Computed values

Within HSE06 hybrid DFT, vanadium on the gallium site in As1 Ga1 (most favourable atomic arrangement for each defect charge) is found to have a lowest principal value of the defect elastic dipole, q = -1, Fermi energy at the valence-band maximum (expansion positive) of 0.8 eV, a middle principal elastic dipole moment at charge -1, Fermi level at VBM (sign convention: positive expands the crystal) of 0.8 eV and a highest elastic dipole principal value for the defect with charge -1, Fermi level at the top of the valence band (expansion positive) of 4.7 eV.